Relaxed structures from a DFT study of an adlayer of NO on Rh(100)

They can include metastable forms and reference structures, such as a clean host or a free molecule. Learned potentials proposed many of the starting structures, and made any amorphous part.

A slab (N12O12Rh80), relaxed in rev-vdW-DF2 with the first 48 atoms held:
104
Lattice="10.7803 0 0 0 10.7803 0 0 0 25" pbc="T T F"
Rh 0 0 6
Rh 2.695 0 6
Rh 5.39 0 6
Rh 8.085 0 6
Rh 0 2.695 6
Rh 2.695 2.695 6
Rh 5.39 2.695 6
Rh 8.085 2.695 6
Rh 0 5.39 6
Rh 2.695 5.39 6
Rh 5.39 5.39 6
Rh 8.085 5.39 6
Rh 0 8.085 6
Rh 2.695 8.085 6
Rh 5.39 8.085 6
Rh 8.085 8.085 6
Rh 1.347 1.347 7.906
Rh 4.043 1.347 7.906
Rh 6.738 1.347 7.906
Rh 9.433 1.347 7.906
Rh 1.347 4.043 7.906
Rh 4.043 4.043 7.906
Rh 6.738 4.043 7.906
Rh 9.433 4.043 7.906
Rh 1.347 6.738 7.906
Rh 4.043 6.738 7.906
Rh 6.738 6.738 7.906
Rh 9.433 6.738 7.906
Rh 1.347 9.433 7.906
Rh 4.043 9.433 7.906
Rh 6.738 9.433 7.906
Rh 9.433 9.433 7.906
Rh 0 0 9.811
Rh 2.695 0 9.811
Rh 5.39 0 9.811
Rh 8.085 0 9.811
Rh 0 2.695 9.811
Rh 2.695 2.695 9.811
Rh 5.39 2.695 9.811
Rh 8.085 2.695 9.811
Rh 0 5.39 9.811
Rh 2.695 5.39 9.811
Rh 5.39 5.39 9.811
Rh 8.085 5.39 9.811
Rh 0 8.085 9.811
Rh 2.695 8.085 9.811
Rh 5.39 8.085 9.811
Rh 8.085 8.085 9.811
Rh 1.333 1.334 11.723
Rh 4.047 1.33 11.707
Rh 6.733 1.365 11.707
Rh 9.447 1.361 11.723
Rh 1.352 4.026 11.707
Rh 9.418 4.029 11.723
Rh 4.038 4.06 11.707
Rh 6.752 4.056 11.723
Rh 6.723 6.724 11.723
Rh 9.437 6.721 11.707
Rh 1.343 6.755 11.707
Rh 4.057 6.751 11.723
Rh 1.362 9.446 11.723
Rh 4.028 9.419 11.723
Rh 6.742 9.416 11.707
Rh 9.428 9.45 11.707
Rh 5.404 -0.001 13.588
Rh 8.07 0.001 13.587
Rh 2.709 2.695 13.588
Rh 5.375 2.696 13.587
Rh 0.015 5.39 13.588
Rh 2.68 5.392 13.588
Rh 8.1 8.085 13.588
Rh 10.766 8.086 13.588
Rh 2.718 0.013 13.794
Rh 0.023 2.708 13.794
Rh 8.061 2.682 13.794
Rh 5.367 5.377 13.794
Rh 8.108 5.403 13.794
Rh 2.672 8.073 13.795
Rh 5.413 8.098 13.795
Rh 10.757 10.767 13.794
N 7.877 1.177 15.087
N 2.9 1.518 15.087
N 5.182 3.872 15.086
N 0.206 4.214 15.087
N 2.487 6.567 15.087
N 8.292 6.908 15.087
N 10.572 9.262 15.086
N 5.595 9.603 15.087
N -0.001 1.347 15.187
N 8.084 4.043 15.188
N 5.39 6.738 15.188
N 2.695 9.433 15.188
O 7.778 1.073 16.264
O 2.997 1.622 16.264
O 5.084 3.768 16.264
O 0.303 4.317 16.264
O 2.389 6.464 16.264
O 8.389 7.012 16.264
O 10.474 9.159 16.264
O 5.692 9.707 16.265
O 10.778 1.347 16.372
O 8.083 4.043 16.372
O 5.389 6.738 16.372
O 2.693 9.434 16.373

A slab (N12O12Rh80), relaxed in rev-vdW-DF2 with the first 48 atoms held:
104
Lattice="10.7803 0 0 0 10.7803 0 0 0 25" pbc="T T F"
Rh 0 0 6
Rh 2.695 0 6
Rh 5.39 0 6
Rh 8.085 0 6
Rh 0 2.695 6
Rh 2.695 2.695 6
Rh 5.39 2.695 6
Rh 8.085 2.695 6
Rh 0 5.39 6
Rh 2.695 5.39 6
Rh 5.39 5.39 6
Rh 8.085 5.39 6
Rh 0 8.085 6
Rh 2.695 8.085 6
Rh 5.39 8.085 6
Rh 8.085 8.085 6
Rh 1.347 1.347 7.906
Rh 4.043 1.347 7.906
Rh 6.738 1.347 7.906
Rh 9.433 1.347 7.906
Rh 1.347 4.043 7.906
Rh 4.043 4.043 7.906
Rh 6.738 4.043 7.906
Rh 9.433 4.043 7.906
Rh 1.347 6.738 7.906
Rh 4.043 6.738 7.906
Rh 6.738 6.738 7.906
Rh 9.433 6.738 7.906
Rh 1.347 9.433 7.906
Rh 4.043 9.433 7.906
Rh 6.738 9.433 7.906
Rh 9.433 9.433 7.906
Rh 0 0 9.811
Rh 2.695 0 9.811
Rh 5.39 0 9.811
Rh 8.085 0 9.811
Rh 0 2.695 9.811
Rh 2.695 2.695 9.811
Rh 5.39 2.695 9.811
Rh 8.085 2.695 9.811
Rh 0 5.39 9.811
Rh 2.695 5.39 9.811
Rh 5.39 5.39 9.811
Rh 8.085 5.39 9.811
Rh 0 8.085 9.811
Rh 2.695 8.085 9.811
Rh 5.39 8.085 9.811
Rh 8.085 8.085 9.811
Rh 1.331 1.355 11.723
Rh 4.044 1.357 11.704
Rh 6.736 1.357 11.704
Rh 9.448 1.355 11.723
Rh 1.363 4.026 11.721
Rh 9.417 4.026 11.721
Rh 4.027 4.059 11.721
Rh 6.753 4.059 11.721
Rh 1.346 6.729 11.704
Rh 4.058 6.731 11.723
Rh 6.722 6.731 11.723
Rh 9.434 6.729 11.704
Rh 1.349 9.45 11.71
Rh 4.041 9.416 11.71
Rh 6.739 9.416 11.71
Rh 9.431 9.45 11.71
Rh 5.39 -0.001 13.589
Rh 5.39 2.693 13.576
Rh 0 5.392 13.576
Rh 0 8.086 13.589
Rh 2.681 8.096 13.594
Rh 8.099 8.095 13.594
Rh 2.709 10.77 13.594
Rh 8.071 10.77 13.593
Rh 0 2.698 13.794
Rh 2.716 2.674 13.782
Rh 8.064 2.674 13.781
Rh 2.674 5.411 13.782
Rh 5.39 5.388 13.794
Rh 8.106 5.411 13.782
Rh 5.39 8.108 13.817
Rh -0.001 10.758 13.816
N 2.919 1.167 15.084
N 7.857 1.167 15.083
N 5.389 3.864 15.087
N 10.779 4.221 15.087
N 2.469 6.918 15.083
N 8.31 6.919 15.084
N 10.779 9.249 15.107
N 5.389 9.617 15.107
N 10.778 1.34 15.198
N 2.694 4.042 15.173
N 8.084 4.043 15.173
N 5.39 6.745 15.198
O 3.031 1.087 16.262
O 7.739 1.087 16.261
O 5.387 3.747 16.268
O 10.777 4.339 16.267
O 2.353 6.998 16.261
O 8.425 6.998 16.261
O 10.777 9.13 16.285
O 5.388 9.736 16.285
O 10.774 1.357 16.383
O 2.692 4.042 16.357
O 8.082 4.043 16.356
O 5.389 6.729 16.383

A slab (N12O12Rh80), relaxed in rev-vdW-DF2 with the first 48 atoms held:
104
Lattice="10.7803 0 0 0 10.7803 0 0 0 25" pbc="T T F"
Rh 0 0 6
Rh 2.695 0 6
Rh 5.39 0 6
Rh 8.085 0 6
Rh 0 2.695 6
Rh 2.695 2.695 6
Rh 5.39 2.695 6
Rh 8.085 2.695 6
Rh 0 5.39 6
Rh 2.695 5.39 6
Rh 5.39 5.39 6
Rh 8.085 5.39 6
Rh 0 8.085 6
Rh 2.695 8.085 6
Rh 5.39 8.085 6
Rh 8.085 8.085 6
Rh 1.347 1.347 7.906
Rh 4.043 1.347 7.906
Rh 6.738 1.347 7.906
Rh 9.433 1.347 7.906
Rh 1.347 4.043 7.906
Rh 4.043 4.043 7.906
Rh 6.738 4.043 7.906
Rh 9.433 4.043 7.906
Rh 1.347 6.738 7.906
Rh 4.043 6.738 7.906
Rh 6.738 6.738 7.906
Rh 9.433 6.738 7.906
Rh 1.347 9.433 7.906
Rh 4.043 9.433 7.906
Rh 6.738 9.433 7.906
Rh 9.433 9.433 7.906
Rh 0 0 9.811
Rh 2.695 0 9.811
Rh 5.39 0 9.811
Rh 8.085 0 9.811
Rh 0 2.695 9.811
Rh 2.695 2.695 9.811
Rh 5.39 2.695 9.811
Rh 8.085 2.695 9.811
Rh 0 5.39 9.811
Rh 2.695 5.39 9.811
Rh 5.39 5.39 9.811
Rh 8.085 5.39 9.811
Rh 0 8.085 9.811
Rh 2.695 8.085 9.811
Rh 5.39 8.085 9.811
Rh 8.085 8.085 9.811
Rh 1.335 1.338 11.721
Rh 4.052 1.336 11.687
Rh 6.729 1.372 11.714
Rh 9.452 1.363 11.726
Rh 1.346 4.033 11.698
Rh 9.413 4.027 11.73
Rh 4.042 4.061 11.709
Rh 4.063 6.748 11.728
Rh 6.732 6.721 11.72
Rh 9.44 6.719 11.706
Rh 1.347 6.754 11.709
Rh 1.36 9.444 11.714
Rh 4.041 9.409 11.7
Rh 6.747 9.422 11.71
Rh 9.433 9.45 11.71
Rh 6.735 4.042 11.75
Rh 2.705 2.689 13.541
Rh 8.081 0.005 13.592
Rh 0.02 5.386 13.584
Rh 2.685 5.391 13.597
Rh 8.107 8.082 13.586
Rh 10.772 8.089 13.587
Rh 5.41 10.761 13.584
Rh 2.75 0.034 13.692
Rh 5.316 2.626 13.741
Rh 0.043 2.701 13.804
Rh 8.057 2.68 13.799
Rh 5.375 5.377 13.794
Rh 8.117 5.398 13.796
Rh 2.676 8.088 13.779
Rh 5.421 8.097 13.788
Rh 0.011 10.772 13.796
N 3.713 1.551 14.883
N 7.976 1.172 15.098
N 5.31 3.947 15.137
N 0.242 4.214 15.085
N 2.5 6.599 15.08
N 8.293 6.907 15.086
N 10.579 9.27 15.085
N 2.68 9.508 15.127
N 5.641 9.591 15.087
N 0.18 1.34 15.188
N 8.135 4.039 15.193
N 5.378 6.755 15.185
O 3.655 1.577 16.087
O 7.916 1.063 16.278
O 5.231 3.895 16.318
O 0.346 4.324 16.261
O 2.396 6.504 16.258
O 8.388 7.013 16.264
O 10.478 9.168 16.262
O 2.693 9.557 16.311
O 5.721 9.703 16.263
O 0.316 1.333 16.364
O 8.181 4.042 16.376
O 5.384 6.763 16.369

A slab (N14O14Rh80), relaxed in rev-vdW-DF2 with the first 48 atoms held:
108
Lattice="10.7803 0 0 0 10.7803 0 0 0 25" pbc="T T F"
Rh 0 0 6
Rh 2.695 0 6
Rh 5.39 0 6
Rh 8.085 0 6
Rh 0 2.695 6
Rh 2.695 2.695 6
Rh 5.39 2.695 6
Rh 8.085 2.695 6
Rh 0 5.39 6
Rh 2.695 5.39 6
Rh 5.39 5.39 6
Rh 8.085 5.39 6
Rh 0 8.085 6
Rh 2.695 8.085 6
Rh 5.39 8.085 6
Rh 8.085 8.085 6
Rh 1.347 1.347 7.906
Rh 4.043 1.347 7.906
Rh 6.738 1.347 7.906
Rh 9.433 1.347 7.906
Rh 1.347 4.043 7.906
Rh 4.043 4.043 7.906
Rh 6.738 4.043 7.906
Rh 9.433 4.043 7.906
Rh 1.347 6.738 7.906
Rh 4.043 6.738 7.906
Rh 6.738 6.738 7.906
Rh 9.433 6.738 7.906
Rh 1.347 9.433 7.906
Rh 4.043 9.433 7.906
Rh 6.738 9.433 7.906
Rh 9.433 9.433 7.906
Rh 0 0 9.811
Rh 2.695 0 9.811
Rh 5.39 0 9.811
Rh 8.085 0 9.811
Rh 0 2.695 9.811
Rh 2.695 2.695 9.811
Rh 5.39 2.695 9.811
Rh 8.085 2.695 9.811
Rh 0 5.39 9.811
Rh 2.695 5.39 9.811
Rh 5.39 5.39 9.811
Rh 8.085 5.39 9.811
Rh 0 8.085 9.811
Rh 2.695 8.085 9.811
Rh 5.39 8.085 9.811
Rh 8.085 8.085 9.811
Rh 1.35 1.348 11.724
Rh 4.04 1.348 11.724
Rh 6.731 1.348 11.704
Rh 9.439 1.348 11.703
Rh 1.335 4.024 11.706
Rh 4.055 4.024 11.706
Rh 6.726 4.062 11.706
Rh 9.445 4.062 11.706
Rh 1.341 6.738 11.703
Rh 4.049 6.738 11.703
Rh 6.741 6.738 11.724
Rh 9.43 6.738 11.724
Rh 6.726 9.414 11.706
Rh 9.445 9.414 11.706
Rh 1.336 9.452 11.706
Rh 4.054 9.452 11.706
Rh 8.085 2.698 13.558
Rh 2.695 5.387 13.558
Rh 2.695 8.088 13.558
Rh 8.085 10.777 13.558
Rh 5.407 0.009 13.76
Rh 10.763 0.009 13.76
Rh 2.695 2.702 13.79
Rh 5.407 2.687 13.76
Rh 10.764 2.687 13.76
Rh 0.017 5.399 13.76
Rh 5.373 5.399 13.76
Rh 8.085 5.383 13.79
Rh 0.017 8.077 13.76
Rh 5.373 8.077 13.76
Rh 8.085 8.092 13.79
Rh 2.695 10.774 13.79
N 5.719 1.348 15.139
N 10.456 1.348 15.139
N 8.086 3.855 15.076
N 2.697 4.231 15.076
N 0.329 6.738 15.139
N 5.065 6.738 15.139
N 2.696 9.245 15.076
N 8.086 9.621 15.076
N 2.697 1.348 15.188
N 0.001 4.043 15.153
N 5.391 4.043 15.153
N 8.084 6.738 15.188
N 0.001 9.433 15.153
N 5.391 9.433 15.153
O 5.919 1.348 16.304
O 10.26 1.348 16.305
O 8.087 3.731 16.258
O 0.002 4.043 16.335
O 5.393 4.043 16.335
O 2.697 4.355 16.258
O 0.528 6.738 16.304
O 4.868 6.738 16.304
O 2.696 9.122 16.258
O 0.002 9.433 16.335
O 5.392 9.433 16.335
O 8.086 9.745 16.258
O 2.696 1.348 16.375
O 8.085 6.738 16.375

A slab (N14O14Rh80), relaxed in rev-vdW-DF2 with the first 48 atoms held:
108
Lattice="10.7803 0 0 0 10.7803 0 0 0 25" pbc="T T F"
Rh 0 0 6
Rh 2.695 0 6
Rh 5.39 0 6
Rh 8.085 0 6
Rh 0 2.695 6
Rh 2.695 2.695 6
Rh 5.39 2.695 6
Rh 8.085 2.695 6
Rh 0 5.39 6
Rh 2.695 5.39 6
Rh 5.39 5.39 6
Rh 8.085 5.39 6
Rh 0 8.085 6
Rh 2.695 8.085 6
Rh 5.39 8.085 6
Rh 8.085 8.085 6
Rh 1.347 1.347 7.906
Rh 4.043 1.347 7.906
Rh 6.738 1.347 7.906
Rh 9.433 1.347 7.906
Rh 1.347 4.043 7.906
Rh 4.043 4.043 7.906
Rh 6.738 4.043 7.906
Rh 9.433 4.043 7.906
Rh 1.347 6.738 7.906
Rh 4.043 6.738 7.906
Rh 6.738 6.738 7.906
Rh 9.433 6.738 7.906
Rh 1.347 9.433 7.906
Rh 4.043 9.433 7.906
Rh 6.738 9.433 7.906
Rh 9.433 9.433 7.906
Rh 0 0 9.811
Rh 2.695 0 9.811
Rh 5.39 0 9.811
Rh 8.085 0 9.811
Rh 0 2.695 9.811
Rh 2.695 2.695 9.811
Rh 5.39 2.695 9.811
Rh 8.085 2.695 9.811
Rh 0 5.39 9.811
Rh 2.695 5.39 9.811
Rh 5.39 5.39 9.811
Rh 8.085 5.39 9.811
Rh 0 8.085 9.811
Rh 2.695 8.085 9.811
Rh 5.39 8.085 9.811
Rh 8.085 8.085 9.811
Rh 4.04 1.346 11.712
Rh 6.74 1.349 11.711
Rh 9.434 1.343 11.721
Rh 1.346 1.352 11.721
Rh 1.351 4.043 11.747
Rh 4.019 4.042 11.688
Rh 6.73 4.043 11.685
Rh 9.453 4.043 11.687
Rh 1.346 6.734 11.721
Rh 4.04 6.739 11.711
Rh 6.74 6.737 11.711
Rh 9.434 6.742 11.721
Rh 1.327 9.433 11.687
Rh 4.05 9.433 11.685
Rh 6.761 9.433 11.688
Rh 9.429 9.433 11.747
Rh 8.055 2.722 13.645
Rh 8.057 5.364 13.646
Rh 2.723 8.111 13.645
Rh 2.726 10.753 13.645
Rh 5.409 2.708 13.658
Rh 5.411 5.378 13.657
Rh 5.369 8.098 13.657
Rh 5.372 10.768 13.658
Rh 0.011 0 13.765
Rh 8.063 0.025 13.782
Rh 2.718 2.67 13.782
Rh 10.77 2.695 13.765
Rh 2.72 5.415 13.78
Rh 10.773 5.39 13.765
Rh 0.007 8.085 13.765
Rh 8.06 8.06 13.78
N 6.688 4.046 14.838
N 4.092 9.431 14.837
N 1.47 0.029 15.1
N 6.619 0.21 15.11
N 4.162 2.486 15.11
N 9.31 2.667 15.1
N 9.316 5.418 15.1
N 4.164 5.604 15.108
N 6.616 7.872 15.108
N 1.464 8.057 15.099
N 1.349 2.703 15.169
N 1.355 5.382 15.169
N 9.426 8.094 15.169
N 9.431 10.772 15.169
O 6.685 4.045 16.046
O 4.095 9.431 16.045
O 1.549 0.005 16.282
O 6.545 0.302 16.287
O 4.236 2.393 16.288
O 9.231 2.69 16.282
O 9.241 5.394 16.282
O 4.24 5.701 16.285
O 6.54 7.775 16.285
O 1.54 8.081 16.281
O 9.444 0.002 16.352
O 1.336 2.694 16.352
O 1.345 5.39 16.352
O 9.435 8.086 16.352

A slab (N14O14Rh80), relaxed in rev-vdW-DF2 with the first 48 atoms held:
108
Lattice="10.7803 0 0 0 10.7803 0 0 0 25" pbc="T T F"
Rh 0 0 6
Rh 2.695 0 6
Rh 5.39 0 6
Rh 8.085 0 6
Rh 0 2.695 6
Rh 2.695 2.695 6
Rh 5.39 2.695 6
Rh 8.085 2.695 6
Rh 0 5.39 6
Rh 2.695 5.39 6
Rh 5.39 5.39 6
Rh 8.085 5.39 6
Rh 0 8.085 6
Rh 2.695 8.085 6
Rh 5.39 8.085 6
Rh 8.085 8.085 6
Rh 1.347 1.347 7.906
Rh 4.043 1.347 7.906
Rh 6.738 1.347 7.906
Rh 9.433 1.347 7.906
Rh 1.347 4.043 7.906
Rh 4.043 4.043 7.906
Rh 6.738 4.043 7.906
Rh 9.433 4.043 7.906
Rh 1.347 6.738 7.906
Rh 4.043 6.738 7.906
Rh 6.738 6.738 7.906
Rh 9.433 6.738 7.906
Rh 1.347 9.433 7.906
Rh 4.043 9.433 7.906
Rh 6.738 9.433 7.906
Rh 9.433 9.433 7.906
Rh 0 0 9.811
Rh 2.695 0 9.811
Rh 5.39 0 9.811
Rh 8.085 0 9.811
Rh 0 2.695 9.811
Rh 2.695 2.695 9.811
Rh 5.39 2.695 9.811
Rh 8.085 2.695 9.811
Rh 0 5.39 9.811
Rh 2.695 5.39 9.811
Rh 5.39 5.39 9.811
Rh 8.085 5.39 9.811
Rh 0 8.085 9.811
Rh 2.695 8.085 9.811
Rh 5.39 8.085 9.811
Rh 8.085 8.085 9.811
Rh 1.349 1.347 11.725
Rh 4.025 1.348 11.713
Rh 6.745 1.348 11.703
Rh 9.428 1.347 11.711
Rh 1.335 4.024 11.705
Rh 4.043 4.043 11.685
Rh 9.433 4.043 11.731
Rh 6.75 4.061 11.705
Rh 1.34 6.738 11.704
Rh 4.06 6.738 11.713
Rh 6.737 6.738 11.725
Rh 9.437 6.738 11.711
Rh 4.043 9.433 11.685
Rh 6.75 9.415 11.705
Rh 9.433 9.433 11.731
Rh 1.335 9.451 11.705
Rh 5.38 0.003 13.56
Rh 5.38 2.693 13.56
Rh 2.707 5.393 13.56
Rh 2.706 8.083 13.56
Rh 0.002 0.006 13.759
Rh 8.056 0.007 13.752
Rh 0.002 2.689 13.759
Rh 2.717 2.7 13.793
Rh 8.056 2.689 13.752
Rh 0.031 5.397 13.751
Rh 5.369 5.386 13.794
Rh 8.085 5.396 13.759
Rh 0.03 8.079 13.751
Rh 5.369 8.09 13.793
Rh 8.085 8.079 13.759
Rh 2.717 10.776 13.793
N 7.71 1.348 15.124
N 5.375 3.857 15.075
N 2.711 4.229 15.074
N 0.38 6.738 15.123
N 2.711 9.247 15.075
N 5.374 9.619 15.075
N 2.9 1.348 15.184
N 10.724 1.348 15.161
N 8.089 4.035 15.151
N 10.776 4.051 15.151
N 5.189 6.738 15.184
N 8.147 6.738 15.161
N 8.089 9.441 15.151
N 10.776 9.425 15.151
O 7.505 1.348 16.288
O 10.66 1.348 16.344
O 5.368 3.737 16.256
O 8.079 4.024 16.334
O 0.004 4.062 16.333
O 2.716 4.348 16.256
O 0.583 6.738 16.288
O 8.215 6.738 16.344
O 2.716 9.128 16.256
O 0.005 9.414 16.333
O 8.079 9.452 16.334
O 5.368 9.738 16.256
O 3.019 1.348 16.362
O 5.068 6.738 16.362

A slab (N14O14Rh80), relaxed in rev-vdW-DF2 with the first 48 atoms held:
108
Lattice="10.7803 0 0 0 10.7803 0 0 0 25" pbc="T T F"
Rh 0 0 6
Rh 2.695 0 6
Rh 5.39 0 6
Rh 8.085 0 6
Rh 0 2.695 6
Rh 2.695 2.695 6
Rh 5.39 2.695 6
Rh 8.085 2.695 6
Rh 0 5.39 6
Rh 2.695 5.39 6
Rh 5.39 5.39 6
Rh 8.085 5.39 6
Rh 0 8.085 6
Rh 2.695 8.085 6
Rh 5.39 8.085 6
Rh 8.085 8.085 6
Rh 1.347 1.347 7.906
Rh 4.043 1.347 7.906
Rh 6.738 1.347 7.906
Rh 9.433 1.347 7.906
Rh 1.347 4.043 7.906
Rh 4.043 4.043 7.906
Rh 6.738 4.043 7.906
Rh 9.433 4.043 7.906
Rh 1.347 6.738 7.906
Rh 4.043 6.738 7.906
Rh 6.738 6.738 7.906
Rh 9.433 6.738 7.906
Rh 1.347 9.433 7.906
Rh 4.043 9.433 7.906
Rh 6.738 9.433 7.906
Rh 9.433 9.433 7.906
Rh 0 0 9.811
Rh 2.695 0 9.811
Rh 5.39 0 9.811
Rh 8.085 0 9.811
Rh 0 2.695 9.811
Rh 2.695 2.695 9.811
Rh 5.39 2.695 9.811
Rh 8.085 2.695 9.811
Rh 0 5.39 9.811
Rh 2.695 5.39 9.811
Rh 5.39 5.39 9.811
Rh 8.085 5.39 9.811
Rh 0 8.085 9.811
Rh 2.695 8.085 9.811
Rh 5.39 8.085 9.811
Rh 8.085 8.085 9.811
Rh 1.343 1.347 11.716
Rh 4.043 1.347 11.674
Rh 6.743 1.348 11.716
Rh 9.433 1.347 11.737
Rh 1.348 4.043 11.717
Rh 6.737 4.042 11.717
Rh 9.433 4.017 11.697
Rh 4.043 4.068 11.697
Rh 1.353 6.738 11.716
Rh 4.043 6.737 11.737
Rh 6.733 6.738 11.716
Rh 9.433 6.738 11.674
Rh 1.348 9.433 11.717
Rh 4.043 9.407 11.697
Rh 6.738 9.433 11.717
Rh 9.433 9.459 11.697
Rh 2.721 0.024 13.645
Rh 5.365 0.024 13.644
Rh 2.721 2.67 13.645
Rh 5.364 2.67 13.645
Rh 8.111 5.414 13.644
Rh 10.755 5.414 13.644
Rh 8.112 8.06 13.646
Rh 10.755 8.061 13.645
Rh 0.023 2.696 13.783
Rh 8.062 2.696 13.783
Rh 2.672 5.388 13.783
Rh 5.413 5.388 13.783
Rh 2.672 8.086 13.783
Rh 5.414 8.086 13.783
Rh 0.024 10.778 13.783
Rh 8.062 10.778 13.783
N 4.04 1.348 14.831
N 9.432 6.739 14.831
N 2.664 3.929 15.105
N 5.421 3.928 15.106
N 0.031 4.157 15.105
N 8.054 4.157 15.105
N 0.031 9.319 15.105
N 8.055 9.319 15.106
N 2.665 9.547 15.106
N 5.421 9.547 15.105
N 0.154 1.347 15.178
N 7.934 1.347 15.179
N 2.544 6.737 15.18
N 5.543 6.738 15.18
O 4.04 1.348 16.038
O 9.433 6.738 16.039
O 2.684 3.843 16.286
O 5.401 3.842 16.286
O 0.01 4.243 16.286
O 8.074 4.243 16.285
O 0.011 9.233 16.285
O 8.075 9.233 16.286
O 2.685 9.632 16.286
O 5.401 9.634 16.285
O 0.284 1.347 16.355
O 7.804 1.348 16.355
O 2.414 6.737 16.356
O 5.675 6.738 16.356

A slab (N16O16Rh80), relaxed in rev-vdW-DF2 with the first 48 atoms held:
112
Lattice="10.7803 0 0 0 10.7803 0 0 0 25" pbc="T T F"
Rh 0 0 6
Rh 2.695 0 6
Rh 5.39 0 6
Rh 8.085 0 6
Rh 0 2.695 6
Rh 2.695 2.695 6
Rh 5.39 2.695 6
Rh 8.085 2.695 6
Rh 0 5.39 6
Rh 2.695 5.39 6
Rh 5.39 5.39 6
Rh 8.085 5.39 6
Rh 0 8.085 6
Rh 2.695 8.085 6
Rh 5.39 8.085 6
Rh 8.085 8.085 6
Rh 1.347 1.347 7.906
Rh 4.043 1.347 7.906
Rh 6.738 1.347 7.906
Rh 9.433 1.347 7.906
Rh 1.347 4.043 7.906
Rh 4.043 4.043 7.906
Rh 6.738 4.043 7.906
Rh 9.433 4.043 7.906
Rh 1.347 6.738 7.906
Rh 4.043 6.738 7.906
Rh 6.738 6.738 7.906
Rh 9.433 6.738 7.906
Rh 1.347 9.433 7.906
Rh 4.043 9.433 7.906
Rh 6.738 9.433 7.906
Rh 9.433 9.433 7.906
Rh 0 0 9.811
Rh 2.695 0 9.811
Rh 5.39 0 9.811
Rh 8.085 0 9.811
Rh 0 2.695 9.811
Rh 2.695 2.695 9.811
Rh 5.39 2.695 9.811
Rh 8.085 2.695 9.811
Rh 0 5.39 9.811
Rh 2.695 5.39 9.811
Rh 5.39 5.39 9.811
Rh 8.085 5.39 9.811
Rh 0 8.085 9.811
Rh 2.695 8.085 9.811
Rh 5.39 8.085 9.811
Rh 8.085 8.085 9.811
Rh 1.348 1.347 11.704
Rh 4.043 1.347 11.704
Rh 6.738 1.347 11.704
Rh 9.433 1.347 11.704
Rh 1.348 4.043 11.704
Rh 4.043 4.043 11.705
Rh 6.738 4.043 11.704
Rh 9.433 4.043 11.704
Rh 1.348 6.738 11.704
Rh 4.043 6.738 11.704
Rh 6.738 6.738 11.704
Rh 9.433 6.738 11.704
Rh 1.348 9.433 11.704
Rh 4.043 9.433 11.705
Rh 6.738 9.433 11.704
Rh 9.433 9.433 11.704
Rh 0 0 13.74
Rh 2.695 0 13.74
Rh 5.39 0 13.74
Rh 8.085 0 13.74
Rh 0 2.695 13.74
Rh 2.695 2.695 13.74
Rh 5.39 2.695 13.74
Rh 8.085 2.695 13.74
Rh 0 5.39 13.74
Rh 2.695 5.39 13.74
Rh 5.39 5.39 13.74
Rh 8.085 5.39 13.74
Rh 0 8.085 13.74
Rh 2.695 8.085 13.74
Rh 5.39 8.085 13.74
Rh 8.085 8.085 13.74
N 0.002 1.348 15.141
N 2.697 1.348 15.141
N 5.392 1.347 15.141
N 8.088 1.347 15.141
N 0 4.042 15.141
N 2.696 4.043 15.141
N 5.391 4.043 15.141
N 8.086 4.043 15.141
N 0.002 6.738 15.141
N 2.697 6.738 15.141
N 5.392 6.737 15.141
N 8.088 6.738 15.141
N 0 9.432 15.141
N 2.696 9.433 15.141
N 5.39 9.433 15.142
N 8.086 9.433 15.141
O 0.003 1.347 16.324
O 2.698 1.348 16.325
O 5.392 1.348 16.325
O 8.088 1.348 16.324
O 0 4.043 16.325
O 2.695 4.043 16.325
O 5.39 4.043 16.325
O 8.085 4.042 16.325
O 0.003 6.737 16.325
O 2.698 6.738 16.325
O 5.393 6.738 16.325
O 8.088 6.738 16.324
O 0 9.433 16.324
O 2.695 9.433 16.325
O 5.39 9.433 16.325
O 8.085 9.433 16.324
